First-principles data

compound	symmetry	case	method	remark	result	lab value
Zr4N4AtI3	P-1, No. 2	-	HSE06+D3(BJ)	-	theoretical band-gap energy 1.96 eV	-
SrBi2PbO6	R3	on the lattice of SrBi2TiO6	r²SCAN	-	theoretical band-gap energy 2.35 eV	-
Co3Pt2PdNi6	Pmm2, No. 25	-	HSE	doubtful: it includes the strain energy of another functional's geometry	ΔE_f -0.23 eV/atom	-
La4NiO8	Cmmm, No. 65	[010]–[001] shear strain: +3%	PET-OMAD-S (machine-learned potential)	-	total energy per atom referenced to zero strain -0.878 meV/atom; shear stress τ 1.459 GPa	-
Mn2Co3Sn	P-3m1, No. 164	-	HSE	-	theoretical band-gap energy 0.00 eV	-
beta-tin selenide	-	(001) in-plane biaxial strain of +3%	HSE	-	electron effective mass 0.21 m_e	-
AsSCl	P-1	on the lattice of AsSBr	rVV10	-	average nearest-neighbour interatomic distance 2.412 Å; ⟨d_NN⟩ (Cl site, 3-fold coordination) 2.850 Å	-
SeOI2	P21/m, No. 11	using the SOI2 cell parameters	r²SCAN+D3(BJ)	-	bulk elastic modulus 12 GPa	-
hexagonal strontium nickelate	P63/mmc, No. 194	[1-100] axis strained uniaxially by +1.5%	r²SCAN	doubtful	hole effective mass m_h* harmonically averaged over directions 3.757 m_e	-
Pd2In3	P-3m1, No. 164	-3% biaxial (10-10) strain at constant perpendicular cell length	r²SCAN	-	density of states N(E) averaged over approximately E_F ± 0.2 eV 0.256 states/eV per atom; mean in-plane normal stress in the tension-positive convention -8.996 GPa	-
manganese sulfide (MnS)	P63mc, No. 186	using the MgS cell parameters	HSE	-	maximum local spin moment 4.542 Bohr magnetons	unstrained MnS (wurtzite, P63mc): ordered moment 5 μB (for Mn)
Mg2PtPd3	Cmmm, No. 65	(001) in-plane biaxial strain of +2.25%	HSE12s	-	cell volume per atom 15.5 Å3/atom	-
B2 YbIn	-	-	r²SCAN	doubtful	average band velocity magnitude at E_F 2.007 10⁵ m/s	-
AgCuAl2S4	I-42m, No. 121	-	HSE	-	unit cell dimension a 5.294 Å; c-axis lattice parameter 11.35 Å; ρ 3.692 g/cm^3; average nearest-neighbour interatomic distance 2.314 Å; shortest Cu–neighbor distance in the first coordination shell 2.341 Å; longest Cu–X distance (X = first-shell neighbor) 2.341 Å	-
AgSnGe2Te4	P2/m, No. 10	[010] axis strained uniaxially by +0.75%	GGA-PBEsol	-	cell volume per atom 26.2 Å3/atom	-
In4N2AsSb	P-4m2, No. 115	[100] axis strained uniaxially by +0.5%	HSE	-	theoretical band-gap energy 0.00 eV	-